Computed values

Calculations on O on Ir–Pt–Ir(111) under -1.1% strain with the mean of r2SCAN and BEEF-vdW yield an Ead of O at 1/4 ML coverage of -1.90 eV, an adsorption energy of oxygen on increasing the coverage from 1/4 to 1/2 ML of -1.40 eV, a differential O adsorption energy from 1/2 to 1 ML of -0.164 eV, a ΔΦ at 1/4 ML of 0.21 eV, a perpendicular O vibrational frequency at 1/4 ML of 532 cm-1 and a layer inversion energy for the two outermost layers under adsorbed oxygen of 0.095 eV atom⁻¹. Calculations on the antimony dopant replacing silicon at site 1 of atomic plane 4 (coordinated by 4 Si) at the interface between silicon and amorphous Ni0.50Si0.50, sample 1 with r2SCAN (VASP, relaxed, k points: 4, spin orbit: False) yield a segregation energy ΔE_seg vs. bulk of -0.285 eV, a change in electron Schottky barrier height of -0.715 eV and a dopant-induced volume change ΔV of 7.17 Å³. With BEEF-vdW (Quantum ESPRESSO), we obtain for oxygen on a monolayer of Ru on Ir(111) an Ead of O at 1/4 ML coverage of -2.72 eV, an adsorption energy of oxygen on increasing the coverage from 1/4 to 1/2 ML of -2.15 eV, a differential O adsorption energy from 1/2 to 1 ML of -1.57 eV and a ΔΦ at 1/4 ML of 0.25 eV. With PET-MAD (a learned potential), we obtain for a Σ = 5 (210) boundary in copper containing oxygen in interstitial void 1 a segregation energy normalised per defect of -0.972 eV, a grain boundary energy per unit area of -0.12 J/m² and a volume expansion per unit boundary area of 0.657 Å.